We ran ωB97M-V/SMD//B3LYP-D4 with no outer waters on the aqueous conversion of [Bi(C6H5O2)(H2O)6]²⁺ (distorted pentagonal bipyramidal, singlet, ligand bound by 1 phenolic O, protonated at phenolic O) to [Bi(C6H5O2)(H2O)4]²⁺ (pentagonal pyramidal, singlet, ligand bound by 1 phenolic O and 1 phenolic OH, protonated at coordinated phenolic O) (balanced by liquid water; ligand, in any protonation state: catecholate) (remark: not checked against measurements) and found that its standard-state Gibbs free energy change (25 °C) is -14.1 kJ/mol.

We ran PBE0-D3(BJ)/SMD//B3LYP-D4 with no outer waters on the aqueous conversion of [VO(C6H5O7)(OH)(H2O)]⁻ (distorted octahedral, singlet, ligand bound by 1 alcohol O and 2 carboxyl O, protonated at carboxyl O) to [VO(C6H6O7)(OH)2]⁻ (trigonal bipyramidal, singlet, ligand bound by 1 alcohol O and 1 carboxyl O, protonated at carboxyl O ×2) (balanced by liquid water; ligand, in any protonation state: citrate) (remark: not checked against measurements) and found that its standard-state Gibbs free energy change (25 °C) is 1.4 kJ/mol.

When the aqueous conversion of [Zr(C4H4O4)(OH)2(H2O)2] (distorted octahedral, singlet, ligand bound by 2 carboxyl O) to [Zr(C4H5O4)(OH)3(H2O)2] (octahedral, singlet, ligand bound by 1 carboxyl O, protonated at carboxyl O) (balanced by liquid water; ligand, in any protonation state: succinate) is calculated with LC-ωPBE-D3(BJ)/SMD//B3LYP-D4 with no outer waters (remark: not checked against measurements), the standard-state Gibbs free energy change (25 °C) is 3.1 kJ/mol.

When the aqueous conversion of [Cd(C2H5O7P2)(H2O)4]⁻ (octahedral, singlet, ligand bound by 2 phosphoryl O, protonated at alcohol O and phosphoryl O) to [Cd(C2H5O7P2)(H2O)5]⁻ (capped trigonal prismatic, singlet, ligand bound by 2 phosphoryl O, protonated at alcohol O and phosphoryl O) (balanced by liquid water; ligand, in any protonation state: 1-hydroxyethane-1,1-diphosphonate) is calculated with PBE0-D3(BJ)/SMD//B3LYP-D4 with no outer waters (remark: not checked against measurements), the standard-state Gibbs free energy change (25 °C) is 14.8 kJ/mol.

When the aqueous conversion of [Bi(C2H7NO)(OH)(H2O)3]²⁺ (pentagonal pyramidal, singlet, ligand bound by 1 alcohol OH and 1 amine N, protonated at coordinated alcohol O) to [Bi(C2H6NO)(H2O)4]²⁺ (pentagonal pyramidal, singlet, ligand bound by 1 alcohol O and 1 amine N) (balanced by liquid water; ligand, in any protonation state: ethanolamine) is calculated with ωB97M-V/SMD//B3LYP-D4 with no outer waters (remark: not checked against measurements), the standard-state Gibbs free energy change (25 °C) is 1.4 kJ/mol.

When the aqueous conversion of [Mn(C2O4)2(H2O)2]²⁻ (distorted octahedral, sextet, ligand bound by 4 carboxyl O) to [Mn(C2O4)2(H2O)3]²⁻ (octahedral, sextet, ligand bound by 3 carboxyl O) (balanced by liquid water; ligand, in any protonation state: oxalate) is calculated with PBE0-D3(BJ)/SMD//B3LYP-D4 with no outer waters (remark: not checked against measurements), the standard-state Gibbs free energy change (25 °C) is 24.0 kJ/mol.

We ran ωB97M-V/SMD//B3LYP-D4 with 12 explicit outer waters and a learned potential's vibrations on the aqueous conversion of [Ir(C2H7NO)(H2O)4]³⁺ (octahedral, singlet, ligand bound by 1 alcohol OH and 1 amine N, protonated at coordinated alcohol O) to [Ir(C2H7NO)(H2O)5]³⁺ (octahedral, singlet, ligand bound by 1 amine N, protonated at alcohol O) (balanced by liquid water; ligand, in any protonation state: ethanolamine) (remark: not checked against measurements; unsure by about 10 kJ/mol) and found that its standard-state Gibbs free energy change (25 °C) is 4.0 kJ/mol.

We ran PBE0-D3(BJ)/SMD//B3LYP-D4 with no outer waters on the aqueous conversion of [Mn(H2PO4)2(H2O)4] (octahedral, sextet, ligand bound by 2 phosphoryl O, protonated at phosphoryl O ×4) to [Mn(H2PO4)2(H2O)3] (trigonal bipyramidal, sextet, ligand bound by 2 phosphoryl O, protonated at phosphoryl O ×4) (balanced by liquid water; ligand, in any protonation state: phosphate) (remark: not checked against measurements) and found that its standard-state Gibbs free energy change (25 °C) is 11.7 kJ/mol.

When the aqueous conversion of [Pb(C3H4N2)2(H2O)2]²⁺ (distorted seesaw, singlet, ligand bound by 2 ring N, protonated at ring N ×2) to [Pb(C3H4N2)2(H2O)3]²⁺ (square pyramidal, singlet, ligand bound by 2 ring N, protonated at ring N ×2) (balanced by liquid water; ligand, in any protonation state: imidazole) is calculated with PBE0-D3(BJ)/SMD//B3LYP-D4 with no outer waters (remark: not checked against measurements), the standard-state Gibbs free energy change (25 °C) is 5.5 kJ/mol.

We ran LC-ωPBE-D3(BJ)/SMD//B3LYP-D4 with no outer waters on the aqueous conversion of [Ta(C6H4O2)2(OH)2]⁻ (distorted octahedral, singlet, ligand bound by 4 phenolic O) to [Ta(C6H4O2)(C6H5O2)(OH)3]⁻ (octahedral, singlet, ligand bound by 3 phenolic O, protonated at phenolic O) (balanced by liquid water; ligand, in any protonation state: catecholate) (remark: not checked against measurements) and found that its standard-state Gibbs free energy change (25 °C) is 26.6 kJ/mol.

We ran r²SCAN-D4/SMD//B3LYP-D4 with no outer waters on the aqueous conversion of [Sn(NH3)(OH)(H2O)2]⁺ (distorted seesaw, singlet) to [Sn(NH3)(OH)(H2O)3]⁺ (square pyramidal, singlet) (balanced by liquid water) (remark: not checked against measurements) and found that its standard-state Gibbs free energy change (25 °C) is 15.7 kJ/mol.

We ran PBE0-D3(BJ)/SMD//B3LYP-D4 with no outer waters on the aqueous conversion of [WO(C2O4)3]²⁻ (pentagonal bipyramidal, singlet, ligand bound by 6 carboxyl O) to [WO(C2HO4)(C2O4)2(OH)]²⁻ (pentagonal bipyramidal, singlet, ligand bound by 5 carboxyl O, protonated at carboxyl O) (balanced by liquid water; ligand, in any protonation state: oxalate) (remark: not checked against measurements) and found that its standard-state Gibbs free energy change (25 °C) is 26.8 kJ/mol.

We ran ωB97M-V/SMD//B3LYP-D4 with 12 explicit outer waters and a learned potential's vibrations on the aqueous conversion of [Ca(SO4)(H2O)7] (square antiprismatic, singlet, ligand bound by 1 sulfuryl O) to [Ca(SO4)(H2O)5] (capped trigonal prismatic, singlet, ligand bound by 2 sulfuryl O) (balanced by liquid water; ligand, in any protonation state: sulfate) (remark: not checked against measurements; unsure by about 10 kJ/mol) and found that its standard-state Gibbs free energy change (25 °C) is 10.0 kJ/mol.

When the aqueous conversion of [Ge(C6H5O3)(OH)3(H2O)] (distorted octahedral, singlet, ligand bound by 1 carbonyl O and 1 phenolic O) to [Ge(C6H5O3)(OH)3] (trigonal bipyramidal, singlet, ligand bound by 1 carbonyl O and 1 phenolic O) (balanced by liquid water; ligand, in any protonation state: maltolate) is calculated with PBE0-D3(BJ)/SMD//B3LYP-D4 with no outer waters (remark: not checked against measurements), the standard-state Gibbs free energy change (25 °C) is -22.4 kJ/mol.

We ran ωB97M-V/SMD//B3LYP-D4 with no outer waters on the aqueous conversion of [Hf(C6H6NO6)(OH)(H2O)3] (dodecahedral, singlet, ligand bound by 1 amine N and 3 carboxyl O) to [Hf(C6H6NO6)(OH)(H2O)] (octahedral, singlet, ligand bound by 1 amine N and 3 carboxyl O) (balanced by liquid water; ligand, in any protonation state: nitrilotriacetate) (remark: not checked against measurements) and found that its standard-state Gibbs free energy change (25 °C) is 20.7 kJ/mol.

When the aqueous conversion of [Ce(C4H5NO4)(H2O)6]⁺ (tricapped trigonal prismatic, doublet, ligand bound by 1 amine N and 2 carboxyl O) to [Ce(C4H6NO4)(OH)(H2O)5]⁺ (capped octahedral, doublet, ligand bound by 1 carboxyl O, protonated at amine N) (balanced by liquid water; ligand, in any protonation state: iminodiacetate) is calculated with ωB97M-V/SMD//B3LYP-D4 with no outer waters (remark: not checked against measurements; a structure keeps a stray imaginary mode), the standard-state Gibbs free energy change (25 °C) is 41.4 kJ/mol.

We ran PBE0-D3(BJ)/SMD//B3LYP-D4 with no outer waters on the aqueous conversion of [Sn(H3SiO4)2(H2O)2] (seesaw, singlet, ligand bound by 2 O, protonated at O ×6) to [Sn(H3SiO4)2(H2O)] (trigonal pyramidal, singlet, ligand bound by 2 O, protonated at O ×6) (balanced by liquid water; ligand, in any protonation state: silicate) (remark: not checked against measurements) and found that its standard-state Gibbs free energy change (25 °C) is -3.5 kJ/mol.

When the aqueous conversion of [Ce(C3H5O3)(H2O)7]²⁺ (tricapped trigonal prismatic, doublet, ligand bound by 1 alcohol OH and 1 carboxyl O, protonated at coordinated alcohol O) to [Ce(C3H5O3)(H2O)8]²⁺ (capped square antiprismatic, doublet, ligand bound by 1 carboxyl O, protonated at alcohol O) (balanced by liquid water; ligand, in any protonation state: L-lactate) is calculated with ωB97M-V/SMD//B3LYP-D4 with no outer waters (remark: not checked against measurements), the standard-state Gibbs free energy change (25 °C) is 9.2 kJ/mol.

We ran LC-ωPBE-D3(BJ)/SMD//B3LYP-D4 with no outer waters on the aqueous conversion of [Ni(C3H4N2)2(OH)(H2O)3]⁺ (octahedral, triplet, ligand bound by 2 ring N, protonated at ring N ×2) to [Ni(C3H3N2)(C3H4N2)(H2O)4]⁺ (octahedral, triplet, ligand bound by 2 ring N, protonated at ring N) (balanced by liquid water; ligand, in any protonation state: pyrazole) (remark: not checked against measurements) and found that its standard-state Gibbs free energy change (25 °C) is -0.6 kJ/mol.

We ran LC-ωPBE-D3(BJ)/SMD//B3LYP-D4 with no outer waters on the aqueous conversion of [VO(C4H4O6)(OH)(H2O)2] (distorted octahedral, singlet, ligand bound by 1 alcohol O and 1 carboxyl O, protonated at alcohol O and carboxyl O) to [VO(C4H4O6)(OH)(H2O)] (octahedral, singlet, ligand bound by 1 alcohol O, 1 alcohol OH and 1 carboxyl O, protonated at carboxyl O and coordinated alcohol O) (balanced by liquid water; ligand, in any protonation state: L-tartrate) (remark: not checked against measurements) and found that its standard-state Gibbs free energy change (25 °C) is 1.3 kJ/mol.

We ran PBE0-D3(BJ)/SMD//B3LYP-D4 with no outer waters on the aqueous conversion of [Ag(C2H8N2)(OH)] (distorted T-shaped, singlet, ligand bound by 2 amine N) to [Ag(C2H8N2)(OH)] (linear, singlet, ligand bound by 1 amine N) (ligand, in any protonation state: ethylenediamine) (remark: not checked against measurements) and found that its standard-state Gibbs free energy change (25 °C) is -5.8 kJ/mol.

When the aqueous conversion of [Mn(C2O4)(OH)(H2O)3]⁻ (octahedral, sextet, ligand bound by 2 carboxyl O) to [Mn(C2O4)(OH)(H2O)2]⁻ (trigonal bipyramidal, sextet, ligand bound by 2 carboxyl O) (balanced by liquid water; ligand, in any protonation state: oxalate) is calculated with ωB97M-V/SMD//B3LYP-D4 with 12 explicit outer waters and a learned potential's vibrations (remark: not checked against measurements; unsure by about 10 kJ/mol), the standard-state Gibbs free energy change (25 °C) is 39.0 kJ/mol.

We ran ωB97M-V/SMD//B3LYP-D4 with 12 explicit outer waters and a learned potential's vibrations on the aqueous conversion of [Ti(H2PO4)2(OH)3(H2O)]⁻ (octahedral, singlet, ligand bound by 2 phosphoryl O, protonated at phosphoryl O ×4) to [Ti(HPO4)(H2PO4)(OH)2(H2O)]⁻ (octahedral, singlet, ligand bound by 3 phosphoryl O, protonated at phosphoryl O ×3) (balanced by liquid water; ligand, in any protonation state: phosphate) (remark: not checked against measurements; unsure by about 10 kJ/mol) and found that its standard-state Gibbs free energy change (25 °C) is 2.0 kJ/mol.

We ran LC-ωPBE-D3(BJ)/SMD//B3LYP-D4 with no outer waters on the aqueous conversion of [Sn(CH2N5)(CH3N5)(OH)] (distorted trigonal pyramidal, singlet, ligand bound by 2 ring N, protonated at ring N) to [Sn(CH2N5)2(H2O)2] (seesaw, singlet, ligand bound by 2 ring N) (balanced by liquid water; ligand, in any protonation state: 5-aminotetrazolate) (remark: not checked against measurements) and found that its standard-state Gibbs free energy change (25 °C) is 29.7 kJ/mol.

We ran LC-ωPBE-D3(BJ)/SMD//B3LYP-D4 with no outer waters on the aqueous conversion of [Ca(C3H2O4)(OH)(H2O)5]⁻ (capped trigonal prismatic, singlet, ligand bound by 1 carboxyl O) to [Ca(C3H2O4)(OH)(H2O)4]⁻ (octahedral, singlet, ligand bound by 1 carboxyl O) (balanced by liquid water; ligand, in any protonation state: malonate) (remark: not checked against measurements) and found that its standard-state Gibbs free energy change (25 °C) is -10.4 kJ/mol.

We ran PBE0-D3(BJ)/SMD//B3LYP-D4 with no outer waters on the aqueous conversion of [Ce(C3H6NO2)(H2O)6]²⁺ (distorted dodecahedral, doublet, ligand bound by 2 carboxyl O) to [Ce(C3H6NO2)(H2O)7]²⁺ (capped square antiprismatic, doublet, ligand bound by 2 carboxyl O) (balanced by liquid water; ligand, in any protonation state: β-alaninate) (remark: not checked against measurements) and found that its standard-state Gibbs free energy change (25 °C) is 5.1 kJ/mol.

We ran PBE0-D3(BJ)/SMD//B3LYP-D4 with no outer waters on the aqueous conversion of [Sn(NH2OH)2(H2O)2]²⁺ (distorted seesaw, singlet, ligand bound by 2 O on N, protonated at amine N ×2) to [Sn(NH2OH)2(H2O)3]²⁺ (square pyramidal, singlet, ligand bound by 2 O on N, protonated at amine N ×2) (balanced by liquid water; ligand, in any protonation state: hydroxylamine) (remark: not checked against measurements) and found that its standard-state Gibbs free energy change (25 °C) is 3.9 kJ/mol.

When the aqueous conversion of [Zr(C2H3O3)(OH)(H2O)5]²⁺ (dodecahedral, singlet, ligand bound by 1 alcohol OH and 1 carboxyl O, protonated at coordinated alcohol O) to [Zr(C2H3O3)(OH)(H2O)4]²⁺ (pentagonal bipyramidal, singlet, ligand bound by 1 alcohol OH and 1 carboxyl O, protonated at coordinated alcohol O) (balanced by liquid water; ligand, in any protonation state: glycolate) is calculated with r²SCAN-D4/SMD//B3LYP-D4 with no outer waters (remark: not checked against measurements), the standard-state Gibbs free energy change (25 °C) is -4.9 kJ/mol.

We ran r²SCAN-D4/SMD//B3LYP-D4 with no outer waters on the aqueous conversion of [Hf(C4H3O5)(OH)(H2O)3] (distorted capped octahedral, singlet, ligand bound by 1 alcohol O and 2 carboxyl O) to [Hf(C4H4O5)(OH)2(H2O)2] (pentagonal bipyramidal, singlet, ligand bound by 1 alcohol OH and 2 carboxyl O, protonated at coordinated alcohol O) (balanced by liquid water; ligand, in any protonation state: L-malate) (remark: not checked against measurements) and found that its standard-state Gibbs free energy change (25 °C) is -4.3 kJ/mol.

We ran LC-ωPBE-D3(BJ)/SMD//B3LYP-D4 with no outer waters on the aqueous conversion of [Ru(NH3)4(H2O)2]⁴⁺ (octahedral, triplet) to [Ru(NH3)4(H2O)3]⁴⁺ (capped trigonal prismatic, singlet) (liquid water as the balancing species) (remark: not checked against measurements) and found that its standard-state Gibbs free energy change (25 °C) is 38.9 kJ/mol.

We ran ωB97M-V/SMD//B3LYP-D4 with no outer waters on the aqueous conversion of [VO(C5H7O2)(H2O)3]⁺ (distorted octahedral, doublet, ligand bound by 2 carbonyl O) to [VO(C5H7O2)(H2O)2]⁺ (square pyramidal, doublet, ligand bound by 2 carbonyl O) (balanced by liquid water; ligand, in any protonation state: acetylacetonate) (remark: not checked against measurements) and found that its standard-state Gibbs free energy change (25 °C) is 5.6 kJ/mol.

We ran LC-ωPBE-D3(BJ)/SMD//B3LYP-D4 with no outer waters on the aqueous conversion of [TeO(C2H5NO2)(OH)2] (seesaw, singlet, ligand bound by 1 carboxyl O, protonated at amine N) to [TeO(C2H4NO2)(OH)] (seesaw, singlet, ligand bound by 1 amine N and 1 carboxyl O) (balanced by liquid water; ligand, in any protonation state: glycinate) (remark: not checked against measurements) and found that its standard-state Gibbs free energy change (25 °C) is 20.0 kJ/mol.